Ba2CuO3 (Immm), +2.4% biaxial strain in the (001) plane by r2SCAN -> calculated band-gap energy 0.00 eV
Ir4AgCu (Amm2), -1.2% uniaxial strain along [010] by HSE06 -> calculated band-gap energy 0.00 eV
Rb2CuCl3 (I4/mmm) by HSE06 -> calculated band-gap energy 3.13 eV
CrGaF6 (R-3), on the lattice of CrAlF6 by RS-DDH -> calculated band-gap energy 7.52 eV
MgRuO4 (I41/a) by PBEsol -> calculated band-gap energy 0.00 eV
ScTaAu8 (P4/m) by HSE06 -> calculated band-gap energy 0.00 eV
Sc2Y2GaP5 (R-3m) by HSE06 -> calculated band-gap energy 0.00 eV
AgInTe2 (I-42d), at 4 GPa by TPSS -> calculated band-gap energy 0.49 eV [expt.: AgInTe2 (chalcopyrite, I-42d) at ambient pressure: band gap = 0.96 eV]
Sb2B2P3As (P3m1) by rSCAN -> calculated band-gap energy 0.00 eV
F (I4/m) by HSE06+D3(BJ) -> calculated band-gap energy 6.14 eV
BaCrPO6 (P312) by HSE06 -> calculated band-gap energy 2.04 eV
Al2SSe2 (I41md) by HSE06 -> calculated band-gap energy 3.61 eV
Pb3CdS4 (Amm2) by HSE06 -> calculated band-gap energy 1.17 eV
TiMoCN (R3m) by HSE06 -> calculated band-gap energy 0.00 eV
SrCdF4 (I41/a), on the lattice of SrZnF4 by optB88-vdW -> calculated band-gap energy 4.38 eV
LiIn5S4Se4 (P-42m) by evGW0@r²SCAN -> calculated band-gap energy 2.39 eV